Computed values

Calculations on Li2CeCoH8 in P-3m1 with r2SCAN meta-GGA yield a hole mass (along c) of 17 m_e. With r2SCAN meta-GGA, we obtain for ZnPdTeO₆ in P3̄1c a hole mass (in the ab plane) of 4.8 m_e and a hole mass (along c) of 2.1 m_e. With r2SCAN meta-GGA, we obtain for BaUTiO₆ in P2₁/c a hole mass (along b) of 1.2 m_e, a hole mass (at 3° from the normal to the ab plane) of 2.2 m_e and a hole mass (at 3° from a) of 2.3 m_e. Calculations on CsYCoSe₃ in Cmcm with r2SCAN+rVV10 yield a hole mass (along c) of 0.61 m_e, a hole mass (along a) of 0.83 m_e and a hole mass (along b) of 42 m_e. Calculations on K2CuBr4 in P4/mmm with r2SCAN+rVV10 yield a hole mass (in the ab plane) of 1.6 m_e. Calculations on Mg2AlO2(BO3) in Pbam with r2SCAN meta-GGA yield a hole mass (along b) of 0.83 m_e, a hole mass (along a) of 4.1 m_e and a hole mass (along c) of 4.9 m_e. With r2SCAN+rVV10, we obtain for In(NH₃)₂F₃ in C2/m a hole mass (at 12° from the normal to the bc plane) of 1.1 m_e, a hole mass (at 12° from c) of 2.1 m_e and a hole mass (along b) of 12 m_e. Calculations on BaHf₁₅O₃₁ in P1 with r2SCAN meta-GGA yield a hole mass (at 16° from the normal to the bc plane) of 2.1 m_e and a hole mass (at 16° from b) of 15 m_e. With r2SCAN+rVV10, we obtain for Mg2Ga2Se3S2 in P-3m1 a hole mass (in the ab plane) of 0.95 m_e. With r2SCAN+rVV10, we obtain for Na2AcScTe4 in P2/m a hole mass (at 4° from a) of 0.33 m_e, a hole mass (along b) of 0.74 m_e and a hole mass (at 4° from the normal to the ab plane) of 2.2 m_e. With r2SCAN+rVV10, we obtain for CdIn₂Cl₂F₂ in C2/m a hole mass (along [10−1]) of 0.86 m_e, a hole mass (along b) of 1.3 m_e and a hole mass (at 23° from the normal to the ab plane) of 3.5 m_e. Calculations on Sr₂GaRuO₆ in C2/m with r2SCAN meta-GGA yield a hole mass (at 5° from the normal to the bc plane) of 1.7 m_e, a hole mass (along b) of 3.2 m_e and a hole mass (at 5° from c) of 3.3 m_e. With r2SCAN+rVV10, we obtain for KLiNbBr₆ in C2/c a hole mass (at 16° from a) of 2.5 m_e, a hole mass (at 16° from the normal to the ab plane) of 7.0 m_e and a hole mass (along b) of 39 m_e. Calculations on C10H7Br3N2O in P-1 with r2SCAN+rVV10 yield a hole mass (at 16° from [1−10]) of 5.5 m_e, a hole mass (at 19° from [110]) of 8.7 m_e and a hole mass (at 4° from the normal to the ab plane) of 35 m_e. Calculations on V₃Sb(PO₄)₄ in Pm with r2SCAN+U yield a hole mass (along a) of 4.7 m_e and a hole mass (along b) of 16 m_e. Calculations on NH₄(H₂O₂)F in Pnma with r2SCAN+rVV10 yield a hole mass (along a) of 32 m_e. Calculations on TbZnPO in R3̄m with r2SCAN meta-GGA yield a hole mass (in the ab plane) of 0.33 m_e and a hole mass (along c) of 4.2 m_e. With r2SCAN meta-GGA, we obtain for Ba₇Zr(BO₃)₆ in R3̄ a hole mass (in the ab plane) of 9.0 m_e and a hole mass (along c) of 5.3 m_e. Calculations on Bi4Nb2O11 in P-1 with r2SCAN meta-GGA yield a hole mass (at 11° from b) of 2.5 m_e, a hole mass (at 16° from [1−11]) of 10 m_e and a hole mass (at 27° from [10−1]) of 16 m_e. With r2SCAN+rVV10, we obtain for C₈H₁₃NO₇ in P1̄ a hole mass (along a) of 2.9 m_e. Calculations on Ca10Al6Si13N30 in P1 with r2SCAN meta-GGA yield a hole mass (at 2° from [1−10]) of 8.8 m_e. Calculations on Na2AgInBr6 in R3 with r2SCAN+rVV10 yield a hole mass (in the ab plane) of 3.0 m_e and a hole mass (along c) of 1.7 m_e. Calculations on C₉H₁₇B₁₀NO in P1̄ with r2SCAN+rVV10 yield a hole mass (at 20° from b) of 14 m_e and a hole mass (at 28° from the normal to the bc plane) of 33 m_e. Calculations on Na2Mn(NH2)4 in P21/c with r2SCAN meta-GGA yield a hole mass (at 3° from the normal to the ab plane) of 2.0 m_e and a hole mass (at 3° from a) of 12 m_e.